Relaxed structures from a DFT study of interstitial H in amorphous In-Hf oxide (In:Hf = 5:1)

They can include metastable forms and reference structures, such as a clean host or a free molecule. Learned potentials proposed many of the starting structures, and made any amorphous part.

A periodic cell (HHf10In50O95, charge +1), relaxed in r2SCAN:
156
Lattice="12.5342 0 0 0 12.5342 0 0 0 12.5342" pbc="T T T"
In 2.167 11.326 0.113
In 8.085 7.695 0.233
O 3.321 9.435 0.212
O 11.76 4.912 0.253
O 12.334 11.2 0.3
O 9.16 0.12 0.408
O 10.378 7.336 0.368
In 11.418 9.232 0.365
Hf 5.216 10.013 0.369
In 8.251 10.874 0.485
In 1.555 4.944 0.617
In 5.399 0.69 0.802
O 0.751 8.395 0.79
O 8.183 5.752 1.032
O 1.309 0.543 1.117
O 4.036 11.672 1.154
O 4.135 2.317 1.294
O 5.831 8.188 1.315
O 10.285 3.023 1.488
O 8.542 9.195 1.684
In 8.773 1.565 1.894
In 4.225 6.912 1.885
O 0.974 3.328 2.031
O 3.285 4.969 2.004
In 11.166 5.928 1.977
O 6.956 0.463 2.063
In 5.24 3.88 2.139
O 0.806 6.175 2.326
Hf 12.457 11.823 2.3
O 10.897 0.476 2.405
In 2.409 1.707 2.51
O 11.568 9.948 2.482
O 7.383 3.393 2.65
O 1.633 10.513 2.608
In 11.825 2.3 2.676
O 5.659 10.467 2.737
Hf 0.895 8.53 2.765
O 5.792 5.809 2.899
Hf 8.05 5.321 2.958
O 2.919 8.095 3.004
O 11.416 7.586 3.223
In 3.613 11.015 3.194
In 6.699 8.711 3.278
O 10 4.922 3.411
In 9.844 9.081 3.424
In 1.831 4.825 3.584
O 0.78 0.59 3.681
O 3.618 0.497 3.807
O 8.247 7.331 3.757
In 6.9 12.003 3.91
O 8.492 1.052 3.978
O 8.199 10.249 4.137
O 2.485 2.987 4.297
O 5.129 3.466 4.369
O 11.566 2.274 4.786
In 7.211 2.772 4.835
O 5.383 7.877 4.86
O 0.949 8.489 4.905
O 5.982 1.055 5.027
O 7.338 5.028 4.978
In 5.206 5.536 5.045
O 3.045 5.929 5.126
In 3.076 8.135 5.15
O 0.276 5.061 5.205
In 11.883 7.084 5.213
O 3.638 10.253 5.179
O 11.242 11.766 5.185
Hf 4.007 1.923 5.251
In 10.742 4.109 5.436
In 9.841 0.921 5.48
O 10.314 8.973 5.459
Hf 0.168 0.576 5.606
O 9.05 2.92 5.915
O 10.17 6.078 5.896
In 8.181 6.679 5.912
O 6.518 11.042 5.914
O 2.025 1.102 6.218
In 8.616 10.227 6.277
In 1.936 4.646 6.532
In 5.622 9.267 6.516
In 11.829 9.949 6.527
In 2.98 11.616 6.571
O 0.861 11.384 6.728
O 3.601 3.33 6.863
O 7.573 8.383 6.918
O 8.552 12.444 6.858
O 4.317 0.655 6.99
In 6.415 0.357 7.091
O 11.364 1.033 7.226
O 6.721 2.587 7.169
O 5.383 5.537 7.153
O 11.977 7.581 7.195
O 3.754 8.428 7.216
O 10.677 4.077 7.678
O 10.096 10.408 7.813
In 8.539 3.521 7.995
O 8.359 5.813 7.954
In 2.493 1.893 8.11
O 1.067 3.476 8.082
In 10.54 6.157 8.051
O 2.067 5.985 8.155
In 5.321 3.68 8.297
In 4.048 6.594 8.336
O 5.814 10.163 8.447
In 9.837 12.483 8.545
O 12.455 9.642 8.604
In 11.71 2.54 8.695
In 0.799 7.736 8.746
O 2.992 11.385 8.684
In 7.636 7.487 9.119
In 0.837 11.491 9.091
O 6.301 0.153 9.229
O 9.541 1.973 9.222
O 0.915 1.063 9.346
In 3.967 9.533 9.258
O 4.034 2.238 9.449
O 12.183 6.031 9.386
O 5.433 7.644 9.542
O 8.31 9.454 9.486
O 7.128 3.549 9.718
O 9.934 7.467 9.663
Hf 10.42 9.498 9.736
O 2.616 8.033 9.768
In 1.322 4.725 9.859
O 4.316 4.927 9.854
O 11.312 11.633 9.865
In 4.367 0.185 10.068
Hf 6.902 10.743 10.128
O 8.524 12.079 10.254
In 7.63 1.514 10.504
O 12.243 3.43 10.531
O 4.794 10.637 10.838
O 11.943 8.462 10.879
O 1.465 10.358 10.851
O 9.866 4.947 11.001
H 0.622 9.878 10.966
O 7.343 6.561 11.079
In 5.228 6.312 11.216
Hf 11.312 6.406 11.215
O 2.791 0.407 11.389
In 4.325 3.221 11.405
O 5.652 1.584 11.476
In 1.129 1.674 11.481
O 1.018 6.165 11.485
O 2.234 3.549 11.586
In 7.776 4.556 11.634
O 9.908 10.107 11.713
In 2.114 8.011 11.804
O 7.017 9.343 11.835
In 10.772 12.213 11.785
O 11.661 1.515 12.013
O 8.627 2.672 12.028
Hf 10.659 3.297 12.023
O 6.456 11.638 12.28
O 5.696 4.497 12.44
O 3.616 6.656 12.422

A periodic cell (HHf10In50O95, charge +1), relaxed in HSE06:
156
Lattice="12.5342 0 0 0 12.5342 0 0 0 12.5342" pbc="T T T"
In 2.203 11.36 0.068
In 8.072 7.693 0.249
O 3.292 9.476 0.186
O 11.745 4.896 0.272
O 12.358 11.168 0.311
O 9.194 0.084 0.388
O 10.394 7.333 0.381
In 11.446 9.215 0.362
Hf 5.206 10.016 0.361
In 8.275 10.847 0.433
In 1.516 4.894 0.637
In 5.432 0.687 0.8
O 0.762 8.362 0.806
O 8.157 5.763 1.033
O 1.353 0.468 1.16
O 4.062 11.672 1.154
O 4.167 2.296 1.321
O 5.817 8.229 1.364
O 10.282 2.965 1.495
O 8.56 9.202 1.667
In 8.833 1.477 1.914
In 4.232 6.906 1.885
O 0.971 3.281 2.019
O 3.269 4.969 1.975
In 11.172 5.937 1.993
O 6.984 0.467 2.059
In 5.232 3.877 2.144
O 0.787 6.122 2.342
Hf 12.497 11.793 2.307
O 10.921 0.44 2.392
In 2.423 1.69 2.499
O 11.575 9.925 2.477
In 11.836 2.262 2.68
O 7.36 3.416 2.673
O 1.632 10.484 2.698
Hf 0.9 8.518 2.787
O 5.654 10.496 2.799
O 5.766 5.803 2.899
Hf 8.032 5.331 2.961
O 2.92 8.058 3.004
In 3.615 11.025 3.208
O 11.422 7.579 3.253
In 6.692 8.736 3.3
O 9.986 4.932 3.393
In 9.846 9.078 3.422
In 1.849 4.817 3.592
O 0.758 0.599 3.691
O 3.607 0.49 3.817
O 8.235 7.35 3.754
In 6.905 12.007 3.908
O 8.504 1.041 3.987
O 8.203 10.248 4.137
O 2.503 2.976 4.253
O 5.132 3.475 4.381
O 11.541 2.287 4.78
In 7.206 2.779 4.812
O 5.38 7.889 4.869
O 0.979 8.435 4.909
O 5.992 1.061 5.012
O 7.331 5.061 4.983
In 5.205 5.536 5.049
O 3.05 5.922 5.13
In 3.095 8.136 5.145
Hf 4.004 1.93 5.241
O 0.288 5.058 5.223
In 11.902 7.086 5.238
O 3.621 10.258 5.193
O 11.218 11.795 5.222
In 10.727 4.123 5.418
In 9.823 0.943 5.51
O 10.327 9.002 5.458
Hf 0.151 0.595 5.612
O 9.032 2.943 5.9
O 10.177 6.088 5.892
In 8.197 6.695 5.906
O 6.527 11.04 5.928
O 2.013 1.107 6.219
In 8.605 10.237 6.27
In 5.626 9.268 6.525
In 11.788 9.997 6.542
In 1.93 4.689 6.561
In 2.966 11.63 6.562
O 0.845 11.397 6.732
O 3.572 3.339 6.848
O 7.578 8.391 6.9
O 8.543 12.459 6.866
O 4.313 0.656 6.959
In 6.406 0.368 7.074
O 5.355 5.52 7.149
O 11.354 1.06 7.23
O 6.711 2.593 7.164
O 11.979 7.557 7.22
O 3.765 8.418 7.218
O 10.653 4.091 7.666
O 10.063 10.422 7.82
In 8.523 3.528 7.981
O 8.366 5.836 7.95
In 2.481 1.919 8.088
O 1.062 3.5 8.095
In 10.542 6.159 8.057
O 2.075 6.001 8.194
In 5.309 3.676 8.28
In 4.056 6.597 8.33
O 5.799 10.132 8.458
O 12.423 9.655 8.594
In 9.811 12.491 8.558
In 11.69 2.567 8.673
O 2.987 11.389 8.663
In 0.77 7.752 8.786
In 7.641 7.486 9.128
In 0.816 11.507 9.058
O 6.272 0.143 9.203
O 9.522 1.979 9.19
O 0.921 1.068 9.308
In 3.946 9.543 9.253
O 4.026 2.235 9.423
O 12.18 6.025 9.409
O 5.439 7.615 9.533
O 8.305 9.443 9.5
O 7.128 3.548 9.703
O 9.945 7.465 9.67
Hf 10.42 9.497 9.735
O 4.331 4.911 9.842
O 2.578 8.081 9.791
In 1.309 4.733 9.87
O 11.293 11.659 9.863
In 4.354 0.19 10.045
Hf 6.884 10.739 10.119
O 8.482 12.087 10.237
In 7.617 1.522 10.479
O 12.233 3.41 10.519
O 1.448 10.453 10.814
O 4.787 10.644 10.829
O 11.965 8.455 10.873
O 9.873 4.942 11.028
H 0.653 9.914 10.955
O 7.354 6.555 11.083
In 5.25 6.281 11.191
Hf 11.307 6.399 11.233
O 2.795 0.455 11.376
In 1.129 1.701 11.398
In 4.332 3.21 11.379
O 5.645 1.567 11.463
O 1.035 6.138 11.514
O 2.241 3.546 11.569
In 7.784 4.55 11.629
O 9.943 10.101 11.705
In 2.132 7.981 11.834
O 7.008 9.328 11.835
In 10.834 12.202 11.809
O 11.709 1.509 12.03
O 8.639 2.67 11.986
Hf 10.657 3.277 12.037
O 6.464 11.616 12.291
O 5.7 4.474 12.413
O 3.697 6.718 12.413

A periodic cell (HHf10In50O95, charge -1), relaxed in r2SCAN:
156
Lattice="12.5342 0 0 0 12.5342 0 0 0 12.5342" pbc="T T T"
O 5.643 4.515 0.005
O 11.771 4.978 0.198
O 10.316 7.313 0.414
In 8.009 7.852 0.368
Hf 5.112 9.967 0.433
In 1.551 5.096 0.535
In 11.246 9.251 0.486
In 1.951 11.085 0.5
O 12.29 11.146 0.518
In 5.192 0.715 0.641
In 8.326 11.129 0.631
O 3.244 9.287 0.675
O 0.643 8.428 0.801
O 1.423 0.57 0.986
O 8.102 5.853 1.041
O 3.947 11.64 1.211
O 10.285 3.101 1.431
O 5.935 8.201 1.404
In 8.602 1.779 1.595
O 8.912 9.36 1.626
O 6.994 0.018 1.652
In 4.205 6.924 1.781
O 10.796 0.401 1.9
O 3.268 4.946 1.941
In 11.093 5.902 1.934
O 4.372 2.071 1.952
O 1.018 3.299 1.952
In 5.22 3.91 2.069
O 0.779 6.158 2.314
In 11.829 2.209 2.437
In 2.404 1.628 2.545
O 7.341 3.395 2.547
O 1.514 10.525 2.638
Hf 12.168 11.707 2.639
O 11.556 9.795 2.673
Hf 0.861 8.434 2.773
O 5.566 10.426 2.823
Hf 7.973 5.339 2.927
O 5.731 5.816 2.91
O 2.913 7.994 3.03
In 3.532 10.935 3.234
O 11.366 7.469 3.282
O 9.904 4.936 3.377
O 0.682 0.705 3.541
In 1.83 4.747 3.516
In 6.523 8.697 3.515
In 9.765 8.976 3.508
O 8.332 1.096 3.666
In 6.843 11.977 3.731
O 8.185 7.361 3.75
O 3.372 0.328 4.033
O 8.045 10.245 4.127
O 2.438 2.93 4.35
O 5.124 3.394 4.424
O 11.122 11.986 4.54
O 11.424 2.261 4.577
In 7.123 2.73 4.809
O 7.327 5.003 4.941
O 0.982 8.348 4.859
O 5.947 0.887 4.976
In 5.16 5.478 5.011
O 5.408 7.771 5.049
O 2.999 5.807 5.086
O 3.56 10.146 5.132
In 9.719 0.925 5.172
O 0.271 4.917 5.172
In 12.026 6.917 5.181
In 3.111 8.055 5.152
Hf 3.963 1.851 5.269
In 10.679 4.082 5.312
Hf 0.089 0.584 5.52
O 10.211 9.111 5.509
O 9.004 2.866 5.801
O 10.203 6.096 5.848
In 8.169 6.638 5.898
O 0.623 11.233 6.046
O 6.462 10.813 6.231
O 1.859 1.046 6.323
In 8.533 10.231 6.294
In 2.76 11.511 6.42
In 1.952 4.471 6.49
In 11.81 9.783 6.655
O 8.583 12.461 6.656
O 3.595 3.195 6.856
O 4.198 0.512 7.005
O 7.668 8.328 6.972
In 5.612 9.039 7.018
In 6.345 0.251 7.08
O 6.71 2.517 7.075
O 5.322 5.432 7.073
O 12.054 7.635 7.103
O 11.388 0.966 7.157
O 3.627 8.3 7.168
O 10.693 4.032 7.545
In 8.546 3.47 7.913
O 8.419 5.709 7.877
O 10.054 10.441 7.853
In 10.572 6.138 7.983
O 1.099 3.336 8.102
O 2.018 5.887 8.087
In 2.581 1.76 8.19
In 4 6.544 8.249
O 2.313 10.713 8.243
In 5.435 3.726 8.27
In 9.845 12.491 8.427
In 11.715 2.518 8.613
In 0.887 7.788 8.665
O 12.334 9.621 8.745
O 5.508 10.343 8.755
O 5.693 7.577 8.953
In 7.781 7.379 9.102
O 6.468 0.3 9.192
O 9.566 1.952 9.172
O 12.172 6.16 9.315
O 4.162 2.472 9.396
O 9.941 7.528 9.514
In 0.799 11.364 9.524
O 1.193 0.955 9.642
O 7.205 3.628 9.633
In 3.646 9.869 9.608
O 8.221 9.369 9.653
H 3.483 11.993 9.708
In 1.199 4.772 9.802
O 2.646 7.978 9.759
O 4.471 5.153 9.889
Hf 10.311 9.652 9.857
O 11.31 11.77 9.974
O 8.567 11.921 10.038
Hf 6.893 10.774 10.163
In 4.682 0.579 10.253
O 12.021 3.602 10.341
In 7.863 1.501 10.569
O 9.774 5.133 11.003
In 5.101 6.91 10.995
O 11.69 8.565 10.992
O 1.933 10.394 11.048
Hf 11.263 6.559 11.166
O 7.22 6.783 11.158
O 4.857 9.036 11.17
In 4.318 3.455 11.323
O 0.911 6.332 11.433
O 2.132 3.776 11.474
O 6.024 1.804 11.57
In 7.623 4.714 11.593
In 1.386 1.724 11.69
O 5.599 11.601 11.653
O 3.482 1.467 11.843
In 2.061 8.15 11.812
O 9.93 10.372 11.817
Hf 10.665 3.461 11.924
O 11.821 1.718 12.025
O 8.638 2.93 12.024
In 10.931 12.388 12.009
O 7.162 9.759 12.145
O 3.514 6.64 12.365
O 8.946 0.446 12.454

A periodic cell (HHf10In50O95, charge -1), relaxed in HSE06:
156
Lattice="12.5342 0 0 0 12.5342 0 0 0 12.5342" pbc="T T T"
O 11.756 4.974 0.222
O 10.329 7.328 0.437
In 7.988 7.86 0.387
Hf 5.102 9.96 0.429
In 11.284 9.252 0.476
In 1.962 11.088 0.501
O 12.316 11.145 0.517
In 5.179 0.71 0.611
In 1.519 5.056 0.554
In 8.335 11.121 0.623
O 3.224 9.299 0.666
O 0.654 8.4 0.803
O 1.465 0.578 0.966
O 8.08 5.871 1.048
O 3.956 11.632 1.209
O 10.283 3.065 1.431
O 5.924 8.209 1.424
O 6.981 0.015 1.621
In 8.594 1.78 1.586
O 8.848 9.36 1.654
In 4.214 6.905 1.785
O 10.855 0.402 1.892
O 4.367 2.078 1.908
O 3.256 4.938 1.927
O 1.003 3.293 1.965
In 11.107 5.935 1.951
In 5.221 3.899 2.052
O 0.773 6.136 2.33
In 2.407 1.637 2.536
In 11.828 2.205 2.458
O 7.345 3.398 2.55
O 11.537 9.793 2.646
O 1.52 10.516 2.642
Hf 12.182 11.697 2.649
Hf 0.884 8.428 2.777
O 5.557 10.438 2.848
Hf 7.966 5.346 2.929
O 5.72 5.787 2.902
O 2.924 7.969 3.02
In 3.534 10.961 3.239
O 11.381 7.483 3.313
O 9.908 4.95 3.362
O 0.691 0.698 3.548
In 1.847 4.744 3.525
In 6.526 8.718 3.525
In 9.763 8.983 3.509
O 8.346 1.089 3.639
In 6.853 11.992 3.684
O 8.184 7.372 3.758
O 3.394 0.352 3.996
O 8.024 10.263 4.143
O 2.453 2.921 4.324
O 5.137 3.386 4.43
O 11.123 12.008 4.533
O 11.419 2.268 4.586
In 7.122 2.729 4.8
O 1.02 8.306 4.847
O 7.325 5.024 4.944
O 5.976 0.873 4.965
In 5.163 5.472 5.01
O 5.408 7.766 5.028
O 3.007 5.797 5.087
In 3.144 8.059 5.14
O 3.509 10.162 5.124
In 9.709 0.929 5.159
O 0.285 4.914 5.192
In 12.06 6.908 5.192
Hf 3.962 1.846 5.262
In 10.673 4.092 5.301
Hf 0.081 0.579 5.526
O 10.201 9.161 5.504
O 8.998 2.873 5.774
O 10.223 6.106 5.848
In 8.192 6.645 5.892
O 0.592 11.228 6.072
O 1.859 1.017 6.331
In 8.524 10.238 6.3
O 6.473 10.786 6.317
In 2.744 11.499 6.447
In 1.957 4.493 6.514
O 8.598 12.465 6.647
In 11.782 9.79 6.685
O 3.562 3.184 6.843
O 4.201 0.504 6.973
O 7.678 8.315 6.971
In 6.343 0.247 7.06
O 6.712 2.527 7.066
O 5.278 5.408 7.071
O 12.062 7.651 7.104
In 5.63 9.017 7.072
O 11.394 0.974 7.173
O 3.66 8.277 7.153
O 10.673 4.045 7.528
In 8.536 3.477 7.893
O 8.43 5.719 7.871
O 10.04 10.452 7.87
In 10.573 6.145 7.983
O 1.088 3.341 8.112
O 2.016 5.888 8.117
In 2.571 1.767 8.184
In 5.442 3.724 8.266
In 3.997 6.541 8.256
O 2.304 10.702 8.259
In 9.839 12.494 8.434
In 11.691 2.546 8.593
In 0.862 7.796 8.693
O 12.32 9.626 8.761
O 5.48 10.313 8.803
O 5.713 7.552 8.944
O 9.546 1.957 9.135
In 7.796 7.388 9.108
O 6.463 0.282 9.159
O 12.161 6.171 9.325
O 4.165 2.486 9.375
O 9.936 7.527 9.513
In 0.794 11.372 9.53
O 1.215 0.948 9.643
O 7.209 3.637 9.617
H 3.466 12.06 9.619
O 8.225 9.383 9.658
In 3.624 9.888 9.651
In 1.174 4.768 9.813
O 2.612 8.001 9.773
O 4.48 5.163 9.893
Hf 10.317 9.654 9.87
O 11.307 11.767 9.989
O 8.557 11.96 10.059
In 4.688 0.586 10.222
Hf 6.888 10.788 10.163
O 11.979 3.622 10.322
In 7.862 1.51 10.543
O 9.764 5.138 11.044
In 5.118 6.91 10.986
O 11.685 8.55 10.995
O 1.946 10.441 11.046
Hf 11.257 6.549 11.189
O 7.225 6.783 11.165
O 4.836 9.008 11.186
In 4.307 3.458 11.303
O 6.037 1.766 11.537
O 2.115 3.767 11.471
O 0.914 6.306 11.452
In 7.626 4.71 11.592
O 5.556 11.582 11.625
In 1.405 1.707 11.676
O 3.501 1.482 11.81
In 2.086 8.115 11.833
O 9.945 10.364 11.838
Hf 10.663 3.451 11.937
O 11.839 1.721 11.99
O 8.637 2.918 12.005
In 10.953 12.393 12.03
O 7.152 9.773 12.142
O 3.558 6.644 12.367
O 8.982 0.43 12.495
O 5.655 4.462 12.524

A periodic cell (Hf10In50O95), relaxed in r2SCAN:
155
Lattice="12.5342 0 0 0 12.5342 0 0 0 12.5342" pbc="T T T"
O 11.721 5.005 0.212
In 2.165 11.326 0.233
O 10.344 7.431 0.33
In 8.014 7.863 0.349
In 11.486 9.284 0.293
O 12.491 11.181 0.314
Hf 5.087 9.889 0.426
In 5.199 0.626 0.601
In 1.603 5.077 0.569
O 3.198 9.345 0.679
In 8.326 11.097 0.696
O 0.674 8.294 0.814
O 8.179 5.875 1.049
O 1.325 0.637 1.076
O 4.147 2.27 1.35
O 4.019 11.62 1.278
O 10.284 3.049 1.416
O 5.896 8.184 1.415
In 8.615 1.734 1.546
O 6.997 0.055 1.635
O 10.812 0.346 1.785
O 8.591 9.322 1.791
In 11.15 6.006 1.937
In 4.213 6.907 1.864
O 0.99 3.373 1.977
O 3.291 4.949 2.037
In 5.234 3.891 2.065
O 0.805 6.18 2.331
In 11.831 2.209 2.445
Hf 12.354 11.774 2.45
In 2.416 1.778 2.519
O 7.357 3.376 2.518
O 11.551 9.9 2.455
O 1.558 10.538 2.677
Hf 0.918 8.514 2.783
Hf 8.03 5.335 2.931
O 5.772 5.8 2.925
O 5.607 10.435 2.915
O 2.932 8.034 3.088
O 11.421 7.572 3.284
In 3.553 11.007 3.286
O 9.97 4.958 3.355
O 0.746 0.771 3.519
In 6.631 8.706 3.497
In 9.853 9.088 3.46
O 8.431 1.05 3.623
In 1.809 4.814 3.57
In 6.92 11.961 3.735
O 3.558 0.513 3.823
O 8.228 7.324 3.792
O 8.136 10.272 4.219
O 5.145 3.338 4.345
O 2.448 3.01 4.426
O 11.288 11.987 4.505
O 11.468 2.274 4.567
In 7.187 2.701 4.758
O 7.346 4.938 4.928
O 0.969 8.419 4.921
O 6.065 0.869 4.982
In 5.178 5.456 5.002
In 9.814 0.872 5.147
O 3.043 5.883 5.14
O 5.445 7.806 5.084
O 0.269 4.992 5.208
In 11.971 6.994 5.227
In 3.148 8.139 5.214
O 3.58 10.249 5.21
Hf 4.014 1.828 5.297
In 10.718 4.066 5.333
Hf 0.191 0.592 5.486
O 10.397 9.145 5.453
O 9.041 2.806 5.787
O 10.207 6.058 5.873
In 8.171 6.576 5.896
O 0.829 11.308 6.079
O 2.028 1.048 6.262
In 8.693 10.154 6.334
O 6.625 10.769 6.397
In 1.978 4.474 6.473
In 12.071 9.759 6.58
In 2.885 11.504 6.669
O 8.745 12.38 6.67
O 3.641 3.205 6.91
O 4.376 0.535 6.96
O 7.771 8.261 7.008
In 6.496 0.237 7.092
O 11.464 0.955 7.131
O 6.745 2.469 7.119
O 5.356 5.397 7.07
In 5.727 8.999 7.052
O 11.978 7.647 7.208
O 3.665 8.447 7.278
O 10.698 3.962 7.593
In 8.572 3.386 7.916
O 8.417 5.596 7.868
O 10.305 10.268 7.902
In 10.565 6.088 8.007
O 1.104 3.379 8.09
O 2.023 5.89 8.067
In 2.504 1.778 8.182
In 3.999 6.518 8.208
In 5.389 3.647 8.273
O 0.859 9.757 8.273
In 10.004 12.42 8.412
In 11.77 2.47 8.674
In 0.863 7.733 8.745
O 5.462 10.31 8.813
O 2.975 11.634 8.795
O 5.675 7.503 8.957
In 7.74 7.182 9.115
O 9.535 1.84 9.216
O 6.528 0.219 9.296
O 12.168 6.084 9.331
O 0.922 1.041 9.508
O 4.08 2.3 9.462
In 3.63 9.636 9.529
O 9.878 7.446 9.57
In 0.9 11.392 9.574
O 7.169 3.573 9.668
O 8.065 9.142 9.723
In 1.263 4.755 9.827
O 2.704 7.782 9.801
O 8.724 11.491 9.829
O 4.426 5.05 9.865
Hf 10.045 9.643 9.876
O 11.372 11.588 9.975
In 4.521 0.306 10.064
Hf 6.886 10.695 10.177
O 12.109 3.583 10.418
In 7.74 1.59 10.565
O 11.751 8.605 10.729
O 9.774 5.087 10.979
In 5.06 6.789 11.032
O 1.992 10.206 10.952
Hf 11.24 6.541 11.141
O 7.187 6.739 11.19
O 4.835 8.905 11.203
In 4.384 3.421 11.339
O 0.94 6.257 11.432
O 2.984 0.457 11.501
O 5.77 1.757 11.511
O 2.236 3.619 11.539
In 1.262 1.684 11.625
O 5.454 11.519 11.558
In 7.651 4.728 11.666
In 2.113 8.118 11.843
Hf 10.666 3.457 11.942
O 9.916 10.319 11.935
O 11.721 1.665 11.952
In 10.883 12.334 11.967
O 8.59 2.906 12.059
O 7.141 9.79 12.146
O 8.831 0.376 12.286
O 3.491 6.581 12.449
O 5.667 4.567 12.529

A periodic cell (HHf10In50O95, charge +1), relaxed in r2SCAN:
156
Lattice="12.5342 0 0 0 12.5342 0 0 0 12.5342" pbc="T T T"
O 9.066 0.202 0.21
O 11.765 4.908 0.204
In 8.09 7.708 0.241
In 11.569 9.289 0.227
In 2.069 11.236 0.249
O 10.441 7.384 0.328
O 3.441 9.253 0.438
Hf 5.233 9.989 0.4
In 8.211 10.931 0.542
O 12.341 11.3 0.533
In 1.61 5.025 0.557
In 5.416 0.664 0.843
O 1.499 0.873 0.835
O 0.753 8.346 0.795
H 0.534 0.844 0.924
O 8.274 5.755 1.022
O 3.975 11.689 1.114
O 4.168 2.304 1.316
O 5.889 8.123 1.297
O 10.268 3.064 1.419
O 8.489 9.209 1.704
In 8.767 1.578 1.812
In 4.198 6.962 1.833
In 11.158 5.916 1.933
O 7.051 0.262 1.999
O 0.971 3.41 2.036
O 3.295 4.986 2.006
O 10.917 0.535 2.118
In 5.245 3.908 2.098
O 0.818 6.206 2.288
In 2.431 1.837 2.527
O 11.503 9.773 2.483
In 11.795 2.37 2.628
O 7.388 3.348 2.585
O 1.55 10.561 2.563
O 5.62 10.436 2.694
Hf 12.149 11.678 2.736
Hf 0.856 8.449 2.765
Hf 8.063 5.284 2.928
O 5.806 5.808 2.874
O 2.892 8.082 3.028
In 3.564 11.008 3.182
O 11.414 7.467 3.304
In 6.694 8.678 3.264
O 10.008 4.881 3.396
In 9.803 8.927 3.43
O 0.781 0.722 3.478
In 1.82 4.871 3.571
O 3.594 0.517 3.753
O 8.263 7.281 3.758
O 8.516 1.047 3.912
In 6.941 11.938 3.922
O 8.188 10.165 4.151
O 5.146 3.421 4.338
O 2.479 3.046 4.359
O 11.274 11.94 4.631
O 11.548 2.327 4.712
In 7.216 2.73 4.803
O 7.346 4.97 4.941
O 5.434 7.849 4.858
O 0.961 8.437 4.922
O 6.006 1 4.993
In 5.205 5.501 5.005
O 3.065 5.92 5.114
Hf 4.028 1.872 5.24
O 0.284 5.072 5.226
In 3.103 8.131 5.155
O 3.701 10.235 5.154
In 11.919 7.064 5.304
In 9.852 0.932 5.436
In 10.727 4.133 5.409
O 10.433 9.122 5.434
Hf 0.235 0.638 5.469
O 9.052 2.899 5.898
O 10.161 6.107 5.922
In 8.129 6.607 5.926
O 6.587 11.02 5.939
O 0.898 11.316 5.976
O 2.036 1.122 6.172
In 8.723 10.177 6.29
In 1.992 4.582 6.494
In 5.672 9.25 6.512
In 12.063 9.842 6.568
In 2.897 11.527 6.572
O 8.668 12.349 6.837
O 4.31 0.571 6.917
O 3.663 3.274 6.87
O 7.635 8.356 6.917
In 6.419 0.289 7.103
O 11.405 0.918 7.068
O 5.404 5.51 7.115
O 6.745 2.498 7.158
O 3.809 8.407 7.189
O 11.909 7.696 7.293
O 10.693 4.048 7.641
O 8.336 5.723 7.944
O 10.288 10.322 7.883
O 1.108 3.432 8.041
In 8.572 3.435 7.996
In 2.518 1.819 8.082
O 2.061 5.964 8.103
In 10.501 6.141 8.07
In 5.356 3.638 8.264
In 4.053 6.567 8.308
O 0.748 9.803 8.275
O 5.791 10.151 8.445
In 9.973 12.41 8.541
In 11.757 2.489 8.591
O 3.035 11.418 8.668
In 0.801 7.797 8.829
In 7.612 7.399 9.119
O 0.845 1.007 9.218
O 9.667 1.899 9.192
In 3.922 9.523 9.217
O 6.277 0.134 9.254
O 12.158 6.026 9.344
O 4.012 2.175 9.46
O 5.471 7.597 9.507
O 8.236 9.394 9.486
In 1.038 11.393 9.612
O 7.164 3.448 9.703
O 9.818 7.423 9.678
O 2.722 7.913 9.744
In 1.311 4.766 9.793
O 4.403 4.892 9.815
Hf 10.239 9.5 9.823
O 11.389 11.505 9.975
In 4.349 0.134 10.129
Hf 6.853 10.712 10.13
O 8.543 11.98 10.124
In 7.657 1.407 10.542
O 12.284 3.407 10.457
O 11.86 8.452 10.667
O 9.88 4.915 10.933
O 4.754 10.556 10.858
O 2.527 0.152 11.139
O 7.327 6.539 11.109
O 1.555 10.091 11.146
In 5.206 6.328 11.21
Hf 11.287 6.407 11.181
In 1.176 1.776 11.26
In 4.373 3.251 11.344
O 0.985 6.222 11.431
O 5.613 1.556 11.502
O 2.281 3.608 11.523
In 7.785 4.541 11.598
In 2.131 8.111 11.766
O 9.896 10.123 11.802
O 7.028 9.351 11.854
In 10.845 12.227 11.892
O 11.751 1.532 12.006
O 8.638 2.672 11.985
Hf 10.686 3.29 11.96
O 6.441 11.659 12.204
O 5.718 4.497 12.429
O 3.546 6.577 12.387
